{"formula": "orthorhombic Ba2Ag5In5", "sg": "Pmmm, #47", "xc": "DFT (r2SCAN)", "spectral width of the hyperbolic regime [eV]": 0.00, "absorptive part ε_2 of the interband dielectric function averaged from 800 to 2500 nm": 41}
{"formula": "orthorhombic La2HfCo", "sg": "Pnma, #62", "xc": "DFT (r2SCAN)", "spectral width of the hyperbolic regime [eV]": 0.00, "absorptive part ε_2 of the interband dielectric function averaged from 800 to 2500 nm": 55}
{"formula": "tetragonal Hf4NiAs", "sg": "I422, #97", "xc": "DFT (r2SCAN)", "spectral width of the hyperbolic regime [eV]": 0.00, "absorptive part ε_2 of the interband dielectric function averaged from 800 to 2500 nm": 47}
{"formula": "monoclinic Pd4BiSb", "sg": "C2/m, #12", "xc": "DFT (r2SCAN)", "spectral width of the hyperbolic regime [eV]": 0.00, "absorptive part ε_2 of the interband dielectric function averaged from 800 to 2500 nm": 28}
{"formula": "orthorhombic ScHf2CuAu2Zn3", "sg": "Amm2, #38", "xc": "DFT (r2SCAN)", "spectral width of the hyperbolic regime [eV]": 0.00, "absorptive part ε_2 of the interband dielectric function averaged from 800 to 2500 nm": 32}
{"formula": "monoclinic Y2Zn3Ga2", "sg": "C2/m, #12", "xc": "DFT (r2SCAN)", "spectral width of the hyperbolic regime [eV]": 0.00, "absorptive part ε_2 of the interband dielectric function averaged from 800 to 2500 nm": 29}
{"formula": "rhombohedral SnTe2", "sg": "R-3m, #166", "xc": "r2SCAN+rVV10", "spectral width of the hyperbolic regime [eV]": 0.00, "absorptive part ε_2 of the interband dielectric function averaged from 800 to 2500 nm": 32}
{"formula": "CaSc3Pd4", "sg": "R-3m", "xc": "DFT (r2SCAN)", "spectral width of the hyperbolic regime [eV]": 0.00, "absorptive part ε_2 of the interband dielectric function averaged from 800 to 2500 nm": 25}
{"formula": "orthorhombic BaAu3In3", "sg": "Pmmn, #59", "xc": "DFT (r2SCAN)", "spectral width of the hyperbolic regime [eV]": 0.00, "absorptive part ε_2 of the interband dielectric function averaged from 800 to 2500 nm": 47}
{"formula": "orthorhombic ScMg2Au2", "sg": "Pmmn, #59", "xc": "DFT (r2SCAN)", "spectral width of the hyperbolic regime [eV]": 0.00, "absorptive part ε_2 of the interband dielectric function averaged from 800 to 2500 nm": 38}
{"formula": "tetragonal Fe3Co4Rh", "sg": "P4/mmm, #123", "xc": "DFT (r2SCAN)", "spectral width of the hyperbolic regime [eV]": 0.00, "absorptive part ε_2 of the interband dielectric function averaged from 800 to 2500 nm": 33}
{"formula": "tetragonal Sr2Pt4In3Ge", "sg": "P-4m2, #115", "xc": "DFT (r2SCAN)", "spectral width of the hyperbolic regime [eV]": 0.00, "absorptive part ε_2 of the interband dielectric function averaged from 800 to 2500 nm": 40}
{"formula": "hexagonal Ni2Ga", "sg": "P63/mmc, #194", "xc": "DFT (r2SCAN)", "spectral width of the hyperbolic regime [eV]": 0.00, "absorptive part ε_2 of the interband dielectric function averaged from 800 to 2500 nm": 46}
{"formula": "tetragonal Sc3Mg2Zr", "sg": "P4/mmm, #123", "xc": "DFT (r2SCAN)", "spectral width of the hyperbolic regime [eV]": 0.00, "absorptive part ε_2 of the interband dielectric function averaged from 800 to 2500 nm": 37}
{"formula": "tetragonal ScNi4Si2", "sg": "P42/mnm, #136", "xc": "DFT (r2SCAN)", "spectral width of the hyperbolic regime [eV]": 0.00, "absorptive part ε_2 of the interband dielectric function averaged from 800 to 2500 nm": 43}
{"formula": "tetragonal Mg2ZnAl2", "sg": "P4/mbm, #127", "xc": "DFT (r2SCAN)", "spectral width of the hyperbolic regime [eV]": 0.00, "absorptive part ε_2 of the interband dielectric function averaged from 800 to 2500 nm": 47}
{"formula": "tetragonal Ba4AuGa", "sg": "P4/mmm, #123", "xc": "r2SCAN+rVV10", "spectral width of the hyperbolic regime [eV]": 0.00, "absorptive part ε_2 of the interband dielectric function averaged from 800 to 2500 nm": 26}
{"formula": "Sc4IrPd2Zn", "sg": "R-3m", "xc": "DFT (r2SCAN)", "spectral width of the hyperbolic regime [eV]": 0.00, "absorptive part ε_2 of the interband dielectric function averaged from 800 to 2500 nm": 31}
{"formula": "orthorhombic PdPt3Ge2", "sg": "Pmc21, #26", "xc": "DFT (r2SCAN)", "spectral width of the hyperbolic regime [eV]": 0.08, "absorptive part ε_2 of the interband dielectric function averaged from 800 to 2500 nm": 29}
{"formula": "monoclinic MgInSn4", "sg": "P21/c, #14", "xc": "DFT (r2SCAN)", "spectral width of the hyperbolic regime [eV]": 0.00, "absorptive part ε_2 of the interband dielectric function averaged from 800 to 2500 nm": 85}
{"formula": "monoclinic Ni2PtCu2Ga2", "sg": "C2/m, #12", "xc": "DFT (r2SCAN)", "spectral width of the hyperbolic regime [eV]": 0.00, "absorptive part ε_2 of the interband dielectric function averaged from 800 to 2500 nm": 32}
{"formula": "hexagonal Zr2Ni3Ga", "sg": "P63/mmc, #194", "xc": "DFT (r2SCAN)", "spectral width of the hyperbolic regime [eV]": 0.00, "absorptive part ε_2 of the interband dielectric function averaged from 800 to 2500 nm": 54}
{"formula": "hexagonal CaCo3Ga2", "sg": "P6/mmm, #191", "xc": "DFT (r2SCAN)", "spectral width of the hyperbolic regime [eV]": 0.00, "absorptive part ε_2 of the interband dielectric function averaged from 800 to 2500 nm": 36}
{"formula": "orthorhombic Sc5Zr3", "sg": "Cmmm, #65", "xc": "DFT (r2SCAN)", "spectral width of the hyperbolic regime [eV]": 0.00, "absorptive part ε_2 of the interband dielectric function averaged from 800 to 2500 nm": 43}
{"formula": "orthorhombic Rh5Ir", "sg": "Cmmm, #65", "xc": "DFT (r2SCAN)", "spectral width of the hyperbolic regime [eV]": 0.00, "absorptive part ε_2 of the interband dielectric function averaged from 800 to 2500 nm": 65}
{"formula": "rhombohedral Y4Pt3", "sg": "R-3, #148", "xc": "DFT (r2SCAN)", "spectral width of the hyperbolic regime [eV]": 0.00, "absorptive part ε_2 of the interband dielectric function averaged from 800 to 2500 nm": 44}
{"formula": "monoclinic Au5Ga2Ge2", "sg": "C2/m, #12", "xc": "DFT (r2SCAN)", "spectral width of the hyperbolic regime [eV]": 0.00, "absorptive part ε_2 of the interband dielectric function averaged from 800 to 2500 nm": 58}
{"formula": "tetragonal Ti2RhGa", "sg": "P4/mmm, #123", "xc": "DFT (r2SCAN)", "spectral width of the hyperbolic regime [eV]": 0.00, "absorptive part ε_2 of the interband dielectric function averaged from 800 to 2500 nm": 49}
{"formula": "BaPdPtAu3", "sg": "P-6m2", "xc": "DFT (r2SCAN)", "spectral width of the hyperbolic regime [eV]": 0.00, "absorptive part ε_2 of the interband dielectric function averaged from 800 to 2500 nm": 22}
{"formula": "tetragonal Mg4GaSn2", "sg": "I4/mmm, #139", "xc": "DFT (r2SCAN)", "spectral width of the hyperbolic regime [eV]": 0.00, "absorptive part ε_2 of the interband dielectric function averaged from 800 to 2500 nm": 52}
{"formula": "monoclinic Ca8Mg2Zn", "sg": "C2/m, #12", "xc": "DFT (r2SCAN)", "spectral width of the hyperbolic regime [eV]": 0.00, "absorptive part ε_2 of the interband dielectric function averaged from 800 to 2500 nm": 28}
{"formula": "hexagonal Zr2Fe3Si", "sg": "P63/mmc, #194", "xc": "DFT (r2SCAN)", "spectral width of the hyperbolic regime [eV]": 0.00, "absorptive part ε_2 of the interband dielectric function averaged from 800 to 2500 nm": 42}